First-principles data

Al3PSb2(1 0 0) surface (Imm2), t_film = 6.3 Å by HSE06@PBE -> valence band maximum below the vacuum level 5.5 eV